DFT results

crystal, space group, case, theory, remark, result
(101̄0)-oriented T2-MgAl₂C₂ surface, P3̄m1, "terminated by a half-occupied layer of Mg, with AlC beneath", r2SCAN meta-GGA, -, surface energy 2.03 J/m²
WMo3S8, P-6m2, "(0001) surface, ending in S over Mo, S, S, Mo, S, S and W, from the bulk band edges", HSE06 hybrid DFT, -, E_vac − E_VBM 5.63 eV
monoclinic ZrO2, P21/c, Nb on Zr's site next to interstitial F, PBE0, Nb_Zr–F_i can rearrange into a lower defect, ε(+/0) − E_v 1.38 eV; ε(0/−) − E_v 4.34 eV; ε(−/2−) − E_v 4.93 eV
(111)-oriented rock-salt DySb surface, -, "terminated by a half-occupied layer of Sb, with Dy beneath", r²SCAN+rVV10, -, isotropic surface stress f (tensile positive) -0.2 N/m
Hf₂TiN₂, C2/m, -, r2SCAN meta-GGA, -, calculated electronic band gap E_g with SOC included 0.00 eV
CsPbAsO₄, P2₁/m, hydrogen interstitial, HSE06 hybrid DFT, further charges may be stable, ε(+/−) − E_v 3.32 eV; E_c − ε(+/−) 1.41 eV
Ce2NCl3, Ibam, "(011) surface, ending in Ce over Cl", r²SCAN+U, -, position of filled surface states above the valence band edge 0.12 eV; energy of the lowest unoccupied surface state below the CBM 0.14 eV; isotropic surface stress f (tensile positive) -0.1 N/m
(111)-oriented full-Heusler Co₂FeSi surface, -, "terminated by a half-occupied layer of Fe, with Co beneath", r2SCAN meta-GGA, -, local magnetic moment of the topmost Fe atoms 3.08 μB; local magnetic moment of the topmost Co atoms 1.42 μB
AlAs, F-43m, "Zr migration by the vacancy mechanism, zinc-blende, on Al's site, paired with a vacancy of Al, charge -2", HSE06 hybrid DFT, -, migration energy (E_m) for three-dimensional transport 1.97 eV; maximum saddle-point energy of jumps in which the solute moves 0.40 eV
(102̄)-oriented CoInTiS₃ surface, P2₁/m, "terminated by S (out of TiS), with Ti (out of TiS) and InS beneath, from the bulk band edges", r2SCAN meta-GGA, -, CBM depth below vacuum 4.57 eV
NdCuS₂, P2₁/c, self-trapped electron polaron, r2SCAN meta-GGA, no self-trapped carrier was found, self-trapping energy E_ST 0.00 eV
corderoite (Hg₃S₂Cl₂), -, "(100) facet, terminated by a half-occupied layer of Cl, with a half-occupied layer of Hg, a half-occupied layer of Cl and Hg beneath", r²SCAN+rVV10, -, position of filled surface states above the valence band edge 0.61 eV; isotropic surface stress f (tensile positive) -0.1 N/m
Al₆C₃N₂, R3̄m, -, r2SCAN meta-GGA, -, Al–N nearest-neighbor distance 1.81 angstrom; Al–C nearest-neighbor distance 1.92 angstrom
BeZnGe₂As₄, I4̄2m, self-trapped electron polaron, r2SCAN meta-GGA, no self-trapped carrier was found, self-trapping energy E_ST 0.00 eV
(111)-oriented half-Heusler TiRhSb surface, -, "Ti-terminated, with Rh beneath", r2SCAN meta-GGA, -, work function φ 3.64 eV
(101̄1)-oriented NiAs-type CrSb surface, -, "Sb-terminated, with Cr beneath", r2SCAN meta-GGA, -, work function φ 4.75 eV
zinc-blende ZnS, -, "lanthanum interstitial migration, +3 charge state", HSE06 hybrid DFT, -, migration energy (E_m) for three-dimensional transport 0.91 eV
(101̄)-oriented HgSn₃SbP surface, P2₁/m, "Hg-terminated, with Sn beneath", r²SCAN+rVV10, -, vertical relaxation of surface mercury (negative towards the centre of the slab) -0.45 angstrom
CdAl₄As₄Se, R3m, "cobalt substitutional on aluminum, position 3a, x/a = 0, y/b = 0, z/c = 0.4", r²SCAN with HSE06 band edges, -, emission FWHM at room temperature for electron capture in charge state 0 0.27 eV
(101̄1)-oriented CaCuP surface, P6₃/mmc, "terminated by a half-occupied layer of Ca, with Cu beneath", r2SCAN meta-GGA, -, vertical relaxation of surface calcium (negative towards the centre of the slab) -0.35 angstrom
β-Si₃N₄, P6₃/m, "cadmium substitutional on silicon, at the chemical potential limit most favorable to the defect", r²SCAN with HSE06 band edges, further charges may be stable, midgap formation energy 4.19 eV
Sr₂Bi₂O₂Se₃, C2/m, self-trapped hole (STH), r2SCAN meta-GGA, no self-trapped carrier was found, self-trapping energy E_ST 0.00 eV
(001)-oriented Rb₂WCl₆ surface, C2/m, "RbCl₃-terminated, with W beneath", r²SCAN+U+rVV10, -, isotropic surface stress f (tensile positive) 0.0 N/m
Cu₃PSe₄, I4̄2m, "magnesium substitutional on copper, position 2a, x/a = 0, y/b = 0, z/c = 0", HSE06 hybrid DFT, further charges may be stable, ε(+/0) − E_v 0.92 eV; E_c − ε(+/0) 0.03 eV
(011̄)-oriented La₅Gd₃O₁₂ surface, P1, "LaO-terminated, with O beneath, from the bulk band edges", HSE06 hybrid DFT, -, CBM depth below vacuum 0.05 eV
(001)-oriented K₂MoOCl₅ surface, Pnma, "Cl-terminated, with OCl and Cl beneath", r²SCAN+rVV10, -, position of filled surface states above the valence band edge 0.23 eV; isotropic surface stress f (tensile positive) 0.0 N/m
Li₄SeO₅, C2/c, "oxygen-site vacancy, Wyckoff site 8f, x = 0.18, y = 0.33, z = 0.66", r²SCAN with HSE06 band edges, further charges may be stable, number of unpaired electrons (q = +2) 0.00; number of unpaired electrons (q = +1) 1; number of unpaired electrons (q = 0) 0.00
Mo₀.₄₇₆Nb₁.₅₂₄C, P3̄1m, random solid solution, r2SCAN meta-GGA, -, volume per atom 13.6 Å3/atom
SrHf₀.₃₇₅Zr₀.₆₂₅O₃, I4/mcm, random solid solution, HSE06 hybrid DFT, "The cell didn't keep the structure that is given, since the atoms of one kind of site moved 0.36 Å together, so its values are those of a distorted form", calculated band gap 5.45 eV
(001)-oriented BaCaGaF₇ surface, P2/c, "terminated by 3 F, with Ba beneath, from the bulk band edges", HSE06 hybrid DFT, -, E_vac − E_VBM 8.79 eV
wurtzite AlN, P63mc, O on N's site next to interstitial N, HSE06 hybrid DFT, the host may rearrange around O_N–N_i(+1), association energy for (O_N-Nᵢ)• from O_N• + Nᵢ× (positive means attraction) 0.30 eV
Na5Hf2F13, C2/m, "F vacancy, site 8j at 0.13 0.27 0.93, in the growth that favours it most", r²SCAN with HSE06 band edges, further charges may be stable, E_form at the VBM (q = +1) -6.08 eV; E_form at the VBM (q = 0) 1.27 eV; E_form at the VBM (q = -1) 9.66 eV